DFT results

Within DD-PBE0 on HSE06 geometries, the V_Al–Hf_Al complex in wurtzite AlN (charge -1, spin 1/2, about C1 symmetry, nucleus: Al with 4 N at 1.87 to 1.90 Å, 1.87 Å from the atom with the most spin) is found to have a N↑ − N↓ in the atom's Voronoi cell of 0.000 electrons.

Within r2SCAN+rVV10, the reaction O-Mn(C5H5)* + H2O + H2O → O-Mn(OH)* + CpH + H2O (co-reactant's ligand exchange; following O-H* + MnCp2 → O-Mn(C5H5)* + CpH; the grafted Mn is bonded to one O and one OH of the surface) on low-cristobalite SiO2(101) with 4.9 single silanol groups per square nanometre (surface supercell of 1.63 nm²) (remark: not checked against measurements; a second program differs on some of this step's energies; the reference surface isn't in its lowest form; the reference surface relaxed to a lower form) is found to have an energy of reaction between isolated reactants and isolated products of 0.14 eV, a reaction energy to the adsorbed product state, referenced to the separated reactants, before desorption of -1.10 eV and a total desorption energy for the two gaseous byproducts of 1.23 eV.

Within TASK, interstitial H near the interfaces of the Si(001)/SiO2/ZrO2 stack (located 1.0 Å into the amorphous ZrO2 film from interface 3, the second SiO2/ZrO2 interface, attached to 1 O at charge +1 and to 2 Zr at charge -1) (remark: one site in one model; one charge is only metastable; the H stays a proton, with its electrons on the stack's own atoms; not converged with the cell's size; its depth differs with its charge; the same calculation in HSE06 missed its lab check) is found to have a trap energy ET − EV for the 0/-1 transition, referenced to the Si valence band of -1.54 eV.

the gas-phase reaction MoOCl3 + HCOOH → MoO(HCOO)Cl2 + HCl was studied in ωB97M-V//ωB97X-D3(BJ) (remark: this method missed its lab check on transition metals' reaction enthalpies), where its enthalpy change of the reaction at 298 K equals -26.8 kJ/mol, its ΔGr at 1 bar and 100 °C equals -11.0 kJ/mol, its ΔGr at 1 bar and 200 °C equals -7.3 kJ/mol, its ΔGr at 1 bar and 300 °C equals -3.8 kJ/mol and its ΔGr at 1 bar and 400 °C equals -0.5 kJ/mol.

Within DD-RSH-CAM, a K_i center in cubic ordered In0.25Al0.75As (space group #215) (alloy with an ordered atomic arrangement) (remark: this charge state isn't settled) is found to have a shortest K–As separation, defect charge -1 of 2.80 Å.

Within one-shot HSE06 on r2SCAN+rVV10 orbitals and geometries, a free-standing (111) film of 5 cation layers cut from monoclinic (P21/c) HfO2 (with 3 HCl taken up on each face per 49 Å² cell) (remark: not checked against measurements) is found to have a specific surface energy (mean of both faces, relative to the crystal and free HCl at 0 K) of 0.1 J/m2 and an E − E_ref (ref.: bulk monoclinic P21/c with isolated HCl at 0 K) of 24.4 meV per cation.

the gas-phase abstraction BBr3 + GeH3 → BBr2 + GeH3Br was studied in ωB97M-V//ωB97X-D3(BJ), where its enthalpy change of the reaction at 298 K equals 73.1 kJ/mol, its ΔGr at 1 bar and 100 °C equals 67.4 kJ/mol, its ΔGr at 1 bar and 200 °C equals 65.9 kJ/mol, its ΔGr at 1 bar and 300 °C equals 64.4 kJ/mol and its ΔGr at 1 bar and 400 °C equals 63.0 kJ/mol.

Within HSE06//r2SCAN+rVV10, the removal of one surface atom as AlCl3(g) on initially bare amorphous Al2O3, after replacing 5.4 O per nm² by 2 Cl each (1.11 nm² cell) (remark: not checked against measurements; a rebuilt layer, which a real surface needn't reach; an upper bound; one patch of a glass that a learned potential made) is found to have an energy of removal at the most favourable site found, using surface ligands where any are needed of 1.84 eV.

Within ωB97M-V/SMD//B3LYP-D4, the aqueous cleavage of the Si-H bond of SiH2(OH)-H by HF2⁻ (3 further explicit waters, etchant at 1 mol/L, associative path) (remark: this method missed its lab check) is found to have a free energy of the pre-reaction complex with respect to the isolated reactants at 25 °C of 18.4 kJ/mol, a relative Gibbs energy of TS1 (Si-F formation, 25 °C, separated reactants taken as zero) of 40.6 kJ/mol, a Gibbs free energy of the intermediate (adduct) relative to the separated reactants at 25 °C of 29.0 kJ/mol, a ΔG(TS2, Si–H cleavage + H transfer) vs. separated reactants at 25 °C of 54.6 kJ/mol and a free energy of the product complex with respect to the isolated reactants at 25 °C of -93.5 kJ/mol.

Within HSE06 on r2SCAN+rVV10 geometries, HfO2 (polar orthorhombic Pca2₁) doped with Be on 3.12% of the cation sublattice and charge-balanced by vacancies on 1.56% of O sites (+2% biaxial strain relative to the polar phase's (001) plane, lowest-energy orientation for this phase, one Hf31BeO63 SQS cell) (remark: not checked against measurements) is found to have a computed VBM–CBM gap (counting any defect levels) of 5.5 eV.

Within HSE06 on r2SCAN geometries, an O atom (neighbours Ga at 1.84 Å (which has 4 O), In at 2.09 Å (4 O), In at 2.17 Å (5 O); 3.3 Å from the defect) at an O vacancy holding one H (charge 0; as H on metal; the missing O was bonded to 2 In, 1 Ga and 1 Zn; nearest metals In at 2.1 Å, Zn at 2.2 Å, In at 2.3 Å, Ga at 3.2 Å and Ga at 3.4 Å) in InGaZnO4 quenched into the amorphous state at 270 K ps⁻¹ (remark: a learned potential made the glass; it may ionize in a larger cell; this form is never the stable one in HSE06) is found to have an atomic s spin population ρs in the PAW sphere of 0.013 electrons and a p-projected spin density integrated over the atomic PAW sphere of 0.073 electrons.

Within LAK on r2SCAN geometries, an H atom (of a hydroxyl; nearest O at 0.990 and 1.75 Å; its O has Ga at 1.87 Å (which has 4 O), Ga at 1.94 Å (5 O)) at interstitial H (charge +1; as a hydroxyl; nearest metals Zn at 2.3 Å, Ga at 2.4 Å, Zn at 2.5 Å, Ga at 2.6 Å and Zn at 3.1 Å) in amorphous multicomponent oxide with In, Ga and Zn cations in a mole ratio of 1:1:4 (remark: such values missed their lab check, which had only other elements; a learned potential made the glass; includes a lasting rearrangement of the glass) is found to have a C_Q (e²qQ/h) of ²H of 0.212 MHz and a ηQ of 0.08.

Within r2SCAN+rVV10, one selenium atom on suspended defect-free monolayer 1H-MoS2 (at the transition state for permeation) (remark: bonds of the sheet break open; the guest pulls one of the sheet's atoms from its place; within the noise) is found to have a guest-only harmonic frequency, 3rd highest mode (sheet fixed, imaginary shown negative) of -39 cm⁻¹.

A Mo_i center in c-BN (at the energy minimum of the migration path) was studied in PBEsol (remark: a rival form or path lies close; not checked against measurements), where its relaxation volume ΔV_rel of the +2 charge state, Fermi energy at the valence band edge equals 24.1 Å^3 and its defect relaxation volume in charge state +2 at EF = E_CBM equals 25.0 Å^3.

The band of the skeletal bend at N bonded to two C and Hf (mixed with the skeletal bend at Hf bonded to three N and Si; the 3rd highest in wavenumber of 3 such; 2 modes per cell) at the reacting site after the step Si-H* + Hf(NEt2)4 → Si-Hf(NEt2)3* + HNEt2 on 2×1-reconstructed (100) face of silicon with one hydrogen atom chemisorbed on every dimer atom (simulation cell of 1.2 nm²) was studied in r2SCAN+rVV10 (remark: the product may have lower forms), where its position of the band's lowest-lying mode in the harmonic approximation equals 384 cm⁻¹ and its harmonic frequency ω of the band's highest-frequency mode equals 389 cm⁻¹.

Within HSE06, the Mn_Ga–Al_Ga complex in wurtzite GaN (charge 0, spin 2, about Cs symmetry, nucleus: Ga with 4 N at 1.94 to 1.98 Å, 3.16 Å from the atom with the most spin) (remark: the isotropic part lacks core polarization) is found to have a ⁶⁹Ga isotropic hyperfine coupling of 11.0 MHz and a b(⁶⁹Ga) (axial hf term, A∥ = a + 2b) of 0.63 MHz.

Within HSE06 ΔSCF on r2SCAN geometries, the O atom (of those within 4 Å) whose 1s level changes most at interstitial H (charge -1) in amorphous multicomponent oxide with In, Ga and Zn cations in a mole ratio of 3:1:2 (remark: not checked against measurements; a learned potential made the glass; some sites aren't minima in HSE06; some sites include a lasting rearrangement of the glass; most sites probably have a lower form) is found to have a dispersion (1 s.d.) of oxygen 1s core-level shifts among 28 sites of 0.34 eV.

Y/V co-substituted Pca2₁ HfO2 (Y on 6.25% of cation sites, V on 6.25% of cation sites) (zero stress, single Hf28Y2V2O64 SQS, homogeneous polarization switching via Pbcm, O ions crossing the cation planes) was studied in LDA (remark: not checked against measurements), where its energy barrier to polarisation reversal, ΔEb equals 127.3 meV per formula unit, its energy difference between the reversed and initial states at fixed dopant positions equals 4.6 meV per formula unit and its spontaneous polarisation along c, taken as half the switched charge equals 71.5 μC cm⁻².

An I atom (bonded to Zr of the surface) of intact adsorbed SiH2I2 on bare monoclinic ZrO2(-111) (coverage 0.75 per nm²) was studied in r2SCAN ΔSCF on r2SCAN+rVV10 geometries (remark: its lab check passed, but had no case like this; partly dissociated, with a bond stretched by over 18%; at best metastable, as a reacted form is lower), where its I 3d5/2 core-level binding energy (CLBE, from the surface's pre-adsorption vacuum level, aligned to one measured peak) equals 624.15 eV.

Within r2SCAN+rVV10, a bilayer of GaSe-type GaInTe2 (Te-Ga-In-Te from the bottom) on GaSe-type GaInTe2 (Te-In-Ga-Te from the bottom) in AbbA BaaB stacking (stacking written from the bottom layer up, anion sites capitalized) (remark: not checked against measurements) is found to have a spacing of the atomic planes bounding the van der Waals gap of 3.517 Å, a frequency of the shearing vibration between rigid layers of 11.4 cm⁻¹ and a LB mode frequency (rigid-layer approximation) of 20.8 cm⁻¹.

An added C atom in cubic PtAl2 (space group #225) (having replaced one Pt by kick-out, that Pt pushed off its site) was studied in LAK + defect scattering theory (remark: not checked against measurements; less reliable, as a host atom has left its site; another form has nearly the same energy), where its residual resistivity increase per at.% of defects, dilute limit equals 17.7 μΩ cm per at.%.

Within r2SCAN ΔSCF on r2SCAN+rVV10 geometries, an O atom (bonded to H and C; donating an H bond to O) of intact adsorbed hexafluoroacetylacetone (enol) on bare In0.5Ga0.5As(110) (coverage 0.69 per nm²) (remark: not checked against measurements; the alloy is an ordered stand-in) is found to have a ΔEB O 1s vs. gas-phase Hhfac O bonded to H and C of -3.11 eV, an initial-state part of the O 1s shift (relative to O bonded to H and C in gaseous Hhfac) of -1.28 eV and a final-state (screening) part of the O 1s shift (relative to O bonded to H and C in gaseous Hhfac) of -1.83 eV.

Ir_Ti in a-Ti42C17N41 (mean across local environments, one per site) was studied in PBEsol on r2SCAN geometries (remark: not checked against measurements; a learned potential made the glass; only 2 sites gave a value; sites were chosen for an easy hop of the host's atom), where its E_bind to an adjacent Ti vacancy (> 0 for attraction) equals -0.37 eV and its vacancy-mechanism activation energy referenced to Ti self-diffusion, ΔEm − Eb with Eb positive for attraction equals 0.08 eV.

Within PBEsol, perovskite BaTiO3 with 1 Y for Ba and 1 Al for Ti in 8 formula units (one quasi-random cell, stress-free, space group Cm, pseudocubic axes a ≤ b ≤ c, single domain at 0 K and fixed strain) (remark: the same calculation in r2SCAN+rVV10 missed its lab check; seems to include a switch that may be irreversible; the cell is polar, so this may be a frozen ferroelectric's response) is found to have a b-axis large-signal dielectric constant κ for a ±1 MV/cm field swing of 169, a polarisation response to a 1 MV/cm field along b, in the less polarisable sense of 8.51 μC cm⁻², an energy-storage density W at E = 1 MV/cm (E ∥ b, stiffer polarity) of 3.77 J/cm³, a P(1 MV/cm) − P(0) along the softer sense of b of 21.22 μC cm⁻² and an energy storage density at 1 MV/cm along b, in the softer direction of 6.30 J/cm³.